First-principles data

Within B2GP-PLYP-D3(BJ)//ωB97X-D3(BJ), the gas-phase dissociative ionization e⁻ + SnH2(AsH3) → SnH2⁺ (as loosely held pieces) + AsH3 + 2 e⁻ (remark: not checked against measurements) is found to have a thermochemical threshold energy at 0 K of 8.20 eV. the gas-phase dissociative electron attachment e⁻ + AlH3(OMe2) → AlH3⁻ + Me2O was studied in CCSD(T)//ωB97X-D3(BJ) (remark: not checked against measurements), where its thermochemical threshold energy at 0 K equals 0.63 eV. the reaction ReBr₄(g) + e⁻ → ReBr₃⁻(g) + Br(g) was studied in ωB97M-V//ωB97X-D3(BJ) (remark: not checked against measurements), where its thermochemical threshold energy at 0 K equals -0.16 eV. Within r²SCAN-D4//ωB97X-D3(BJ), the fragmentation of gaseous Sb(SH)₂ into Sb(SH) and SH⁻ upon electron capture (remark: not checked against measurements) is found to have a thermochemical threshold energy at 0 K of 0.24 eV. the reaction MoH₂F₃(g) + e⁻ → MoH₂F₂⁻(g) + F(g) was studied in ωB97M-V//ωB97X-D3(BJ) (remark: not checked against measurements; a ground state's spin is unsure), where its thermochemical threshold energy at 0 K equals 2.90 eV. ion-pair production in the gas phase (e + OCH₃ → HCHO⁺ + H⁻ + e) (parent molecule: methoxy radical) was studied in ωB97M-V//ωB97X-D3(BJ) (remark: not checked against measurements), where its thermochemical threshold energy at 0 K equals 10.93 eV. dissociative electron capture by gaseous RuCl(CO)₃ to give Ru(CO)₃ + Cl⁻ was studied in PBE0-D3(BJ)//ωB97X-D3(BJ) (remark: not checked against measurements), where its thermochemical threshold energy at 0 K equals -0.01 eV. the gas-phase ion-pair formation e⁻ + ZrCl3(OiPr) → ZrCl2(OiPr)⁺ + Cl⁻ + e⁻ was studied in PBE0-D3(BJ)//ωB97X-D3(BJ) (remark: not checked against measurements), where its thermochemical threshold energy at 0 K equals 8.40 eV. Within ωB97M-V//ωB97X-D3(BJ), the gas-phase dissociative electron attachment e⁻ + SnMe3(OiPr) → SnMe3⁻ + OiPr (remark: not checked against measurements) is found to have a thermochemical threshold energy at 0 K of 2.01 eV. the gas-phase dissociative electron attachment e⁻ + Cu(nacnac)(NH3) → Cu(NH3)⁻ + nacnac (nacnac: N,N'-dimethyl-2,4-pentanediiminato) was studied in r²SCAN-D4//ωB97X-D3(BJ) (remark: not checked against measurements), where its thermochemical threshold energy at 0 K equals 3.44 eV. Within B2GP-PLYP-D3(BJ)//ωB97X-D3(BJ), ion-pair production in the gas phase (e + CoBr(CO)₃ → Co(CO)₃⁺ + Br⁻ + e) (remark: not checked against measurements; a ground state's spin is unsure) is found to have a thermochemical threshold energy at 0 K of 7.00 eV. Within r²SCAN-D4//ωB97X-D3(BJ), the gas-phase dissociative electron attachment e⁻ + Si(CH2SiMe3)(OMe)3 → Si(CH2SiMe3)(OMe)2⁻ + OCH3 (remark: not checked against measurements) is found to have a thermochemical threshold energy at 0 K of 3.77 eV.